Computed values

Task: estimate the DFT-PBEsol result for the Sc-Ta-Sn compound ScTaSn$_{2}$ in Pmn2$_{1}$.
Answer: density of electronic states g(E) within roughly 0.4 eV on either side of the Fermi level 0.523 states/eV per atom

Task: estimate the vdW-DF result for Hf$_{4}$CNS$_{2}$ in P312 (remark: doubtful).
Answer: density of electronic states g(E) within roughly 0.4 eV on either side of the Fermi level 0.324 states/eV per atom